With PBE, we obtain for rutile-type MgF2 (biaxial ε_∥ = -1%, (001) plane) a static ε_r of 5.4. As measured, unstrained MgF2 (P42/mnm) has a static permittivity of 5.5.
Calculations on titanium niobium oxide (TiNbO4) [P-421m] with PBE yield a lattice parameter along the a axis of 4.766 angstrom, a c-axis lattice parameter of 6.020 angstrom, a calculated density of 4.973 g/cm3, a mean nearest-neighbour (NN) spacing of 2.003 angstrom and a minimum Nb–neighbor distance d_min of 1.992 angstrom.